We ran PBE0 on MgY₂O₄ (Imma) and found that its theoretical widest gap near the Fermi level is 5.854 eV and its theoretical gap between filled and empty levels is 5.854 eV. We ran PET-OMAD-S+D3(BJ) (machine-learned potential) on a (010)-oriented surface of InGaBP₃ (Cm) (5.5 Å thick layer) and found that its surface energy is 1.14 J/m².